r²SCAN predicts that scheelite-type lutetium orthovanadate [I4_1/a] has a net moment of 0.00 μB per atom.